DFT results

According to DFT-r2SCAN, an O atom (neighbours Ga at 1.82 Å (which has 4 O), Ga at 1.91 Å (4 O), Ga at 2.05 Å (5 O); 1.87 Å from the defect) at an O vacancy (charge +1; the missing O was bonded to 3 Ga; nearest metals Ga at 1.7 Å, Ga at 2.0 Å, Ga at 2.3 Å, Ga at 3.3 Å and Ga at 3.3 Å) in amorphous Ga2O3 (remark: a learned potential made the glass; this form is never the stable one in HSE06) has a s-projected atomic spin population (PAW sphere) of 0.007 electrons and an on-site p spin magnetisation within the PAW radius of 0.056 electrons.

At the rev-vdW-DF2 level, the band of the Si-H stretch of SiH bonded to three Si (one mode per cell) at the reacting site before the step Si-H* + Hf(NEtMe)4 → Si-NEtMe* + HfH(NEtMe)3 on H-passivated Si(100)-2×1 surface made up of H–Si–Si–H dimers (supercell cross-section 1.2 nm²) shows a harmonic frequency ω of 2081 cm⁻¹.

According to DFT-HSE06, wurtzite GaN with Sr on 8.33% of the cation sites and Ti on 8.33% of the cation sites (stress-free, one quasi-random Ga40Sr4Ti4N48 cell) (remark: not checked against measurements) has a static dielectric constant perpendicular to c at fixed strain of 10.71 and a static dielectric tensor component ε33 at fixed strain of 12.93.

At the ωB97M-V//ωB97X-D3(BJ) level, the gas-phase dissociation EtCp⁺ → C5H4 (SMILES [C]1C=CC=C1) + C2H5⁺ (parent molecule: ethylcyclopentadienyl radical) (remark: not checked against measurements; a ground state's spin is unsure) shows a dissociation energy D_0 of 4.52 eV.

At the DFT-HSE06 level, F on Se's site in As2Se3 in C2/m (on the 4i site with 3 As neighbours at a mean 2.64 Å) (remark: this method missed its lab check) shows a transition level (+1/-1) above Ev of 0.57 eV and a transition level (+1/-1) below Ec of 0.45 eV.

At the r2SCAN+rVV10 level, h-BN-like AlN with 16.7% La substitution on the cation sublattice, layers constrained to be planar (pinned to the wurtzite polymorph's (0001) surface mesh, biaxial in-plane strain of 0%, cation disorder from a single Al40La8N48 SQS) (remark: the same calculation in HSE06 missed its lab check) shows a theoretical band gap (counting any defect levels) of 2.18 eV.

At the DFT-r2SCAN level, interstitial Ru in alpha-quartz GeO2 in P3121 (remark: this charge state isn't settled) shows a net atomic charge of Ru from Bader analysis, defect charge state +4 of 1.94 e and a net atomic charge of Ru from Bader analysis, defect charge state +3 of 1.55 e.

At the B2GP-PLYP-D3(BJ)//ωB97X-D3(BJ) level, the gas-phase dissociation SiMeEt → SiMe + C2H5 (remark: not checked against measurements) shows a bond dissociation energy at 0 K of 2.91 eV.

At the DFT-PBEsol level, TiO2:Al,H (rutile, 1 Al_Ti + 1 H_i in 8 f.u.) (pseudomorphic (101) film on RuO2, lowest-energy arrangement identified, space group P1, parent rutile axes, single-domain constant-strain response at 0 K) (remark: the same calculation in r2SCAN+rVV10 missed its lab check; for one orientation of the dopants; undoped rutile TiO2 comes out much too soft) shows a mean static dielectric constant ε0 of 131, a static relative permittivity along the film normal of 157, a total (electronic + ionic) dielectric constant along a of 145, a static permittivity in the b direction of 92.7 and a c-axis static κ of 155.

According to DFT-r2SCAN, a near-interface Ga dangling bond with three N back-bonds at Si3N4 on both polar faces of Al0.25Ga0.75N (in Al0.25Ga0.75N, 0.6 Å from the metal-polar Al0.25Ga0.75N(0001)/Si3N4 interface (no. 1)) (remark: one site in one model; shallow levels aren't counted; the defect moves or rebonds away from this site) has a stable charge state at the VBM of Al0.25Ga0.75N of 1 e and a stable charge state at the CBM of Al0.25Ga0.75N of -1 e.

At the B2GP-PLYP-D3(BJ)//ωB97X-D3(BJ) level, the gas-phase DEA reaction SiH3(NCO) + e⁻ → SiH2(NCO)⁻ + H (remark: not checked against measurements) shows a thermodynamic energy threshold E_thr at 0 K of 2.05 eV.

According to DFT-PBEsol, a vacant Si site on the Rh–Si-terminated (100) surface of RhSi in the B20 structure (unreconstructed surface, lowest-energy termination) (remark: the same calculation in r2SCAN missed its lab check on pure metals' adatoms) has a migration barrier Em along the faster of two orthogonal in-plane axes of 1.28 eV, an activation energy of diffusion, formation plus migration (along the faster of two perpendicular surface axes, stoichiometric crystal at 300 °C) of 2.15 eV, a diffusion barrier along the slower of two orthogonal surface directions of 1.88 eV and an activation energy of diffusion, formation plus migration (along the slower of two perpendicular surface axes, stoichiometric crystal at 300 °C) of 2.75 eV.